According to rMS-RPBEl, CaMnAlIn2 [P4/mmm] (remark: not the ground state; doubtful) has an electronic DOS in a window of about ±0.2 eV centered on the Fermi energy of 0.314 states/eV per atom.
According to PET-OMat-S (machine-learned potential), ZnAl2SnN4 [Cm] has a bulk modulus B of 159 GPa.
According to HSE06, Cs2ZnClI3 [Immm] has a mean atomic volume of 41.9 A^3/atom.
According to MACE-MPA-0 (machine-learned potential), TaNb6 [I4/mmm] (+2.4% biaxial strain in the (001) plane) has a strain energy of 13.04 meV/atom and an average in-plane stress (tensile positive) of 4.429 GPa.
At the MACE-MPA-0 (machine-learned potential) level, InCr4NiSe8 [F-43m] (remark: without LO-TO splitting) shows a highest optical phonon frequency at Γ of 266 cm-1.
At the LDA level, Co12Cu3Pd [P-6m2] shows an electronic DOS in a window of about ±0.4 eV centered on the Fermi energy of 1.083 states/eV per atom, a spin polarization near EF of -36.36 % and a largest local spin magnetic moment μ_spin of 1.520 μB.
At the HSE06 level, RbIrPO6 [P312] shows a net magnetic moment μ of 0.11 Bohr magnetons per atom.
At the vdW-DF2 level, NaAlSiS4 [I-4] (remark: doubtful) shows a directional harmonic mean hole mass ⟨1/mh*⟩⁻¹ of 1.931 m_0.